Simulation summary

When Sr4Zr3SnO12 in P4/m is calculated with SevenNet-0+D3(BJ) (machine-learned potential) (remark: doubtful: the cell and its end members may not have kept one structure), the ΔE_mix vs. I4/mcm SrSnO3 and I4/mcm SrZrO3 is -10.01 meV per atom.
When strontium zirconium tin oxide (Sr4ZrSn3O12) in No. 83 is calculated with SevenNet-0+D3(BJ) (machine-learned potential) (remark: doubtful: the cell and its end members may not have kept one structure), the ΔE_mix vs. I4/mcm SrSnO3 and I4/mcm SrZrO3 is -10.05 meV per atom.